Calculated properties

BeCd2S2Se (Imm2) by DFT (PBEsol) (remark: without LO-TO splitting) -> top zone-centre optical mode 502 cm⁻¹
K2Na3H5 (C2/m) by DFT (PBEsol) (remark: without LO-TO splitting) -> top zone-centre optical mode 911 cm⁻¹
Zn5Ag (P4/mmm) by vdW-DF3-opt1 (remark: without LO-TO splitting) -> top zone-centre optical mode 180 cm⁻¹
ZnTl2Se4 (I-42m) by r2SCAN meta-GGA (remark: without LO-TO splitting) -> top zone-centre optical mode 201 cm⁻¹
Ag2HgGeSSe3 (Cm), -0.5% isotropic strain within the (001) plane by r2SCAN meta-GGA (remark: without LO-TO splitting) -> top zone-centre optical mode 355 cm⁻¹
GeSc2Te4 (R-3m), +1% isotropic strain within the (0001) plane by DFT-LDA (remark: without LO-TO splitting) -> top zone-centre optical mode 247 cm⁻¹
palladium silicide Pd3Si2 (R-3m), +1.2% isotropic strain within the (0001) plane by MACE-MPA-0 (machine-learned potential) (remark: without LO-TO splitting) -> top zone-centre optical mode 318 cm⁻¹
Sn4MgSe2Te3 (R3m) by DFT (PBEsol) (remark: without LO-TO splitting) -> top zone-centre optical mode 206 cm⁻¹
CaLa2Ru (R-3m) by PET-OMat-S (machine-learned potential) (remark: without LO-TO splitting) -> top zone-centre optical mode 132 cm⁻¹
beryllium mercury zinc selenide Be2HgZnSe4 (Cm), strained +5.4% in shear between [100] and [010] by r2SCAN meta-GGA (remark: without LO-TO splitting) -> top zone-centre optical mode 510 cm⁻¹
CsKIn2Pb2 (P4mm), +3.38% shear strain between [100] and [001] by MACE-MPA-0 (machine-learned potential) (remark: without LO-TO splitting) -> top zone-centre optical mode 104 cm⁻¹
Hf2NiAu (P4mm) by SevenNet-0 (machine-learned potential) (remark: without LO-TO splitting) -> top zone-centre optical mode 141 cm⁻¹